Simulation summary

When near-interfacial H_i defect in an a-HfO2/a-SiO2 stack (4.0 Å inside a-SiO2 from interface 2, coordinated by 1 O (q = +1) or 1 Si (q = -1)) is calculated with TASK (remark: one site in one model; shallow levels aren't counted; includes a wider rearrangement of the stack; its depth differs with its charge), the stable defect charge at E_F − E_V = 0, with E_V that of a-HfO2 is 1 e and the thermodynamically stable charge state for E_F at the a-HfO2 CBM is -1 e.

We ran TASK on oxygen vacancy (V_O) close to the interface between amorphous HfO2 and amorphous Al2O3 (z = 0.1 Å into amorphous Al2O3, with z = 0 at interface 1) (remark: one site in one model; shallow levels aren't counted; probably a metastable form; a lower structure may be missing) and found that its stable defect charge at E_F − E_V = 0, with E_V that of a-HfO2 is 2 e.